First-principles data

Compound; System; Functional; Remark; Isotropic ¹¹⁹Sn hyperfine coupling a [MHz]; Axial ¹¹⁹Sn hyperfine coupling b (A∥ = a + 2b) [MHz]
rutile stannic oxide; Fe_Sn center, charge +1, spin 3/2, about D2h symmetry, nucleus: Sn with 6 O at 2.04 to 2.12 Å, 3.17 Å from the atom with the most spin, mean of 2 alike; DD-PBE0 on HSE06 geometries; "the ground state is unsure; the isotropic part lacks core polarization"; -83.1; -3.95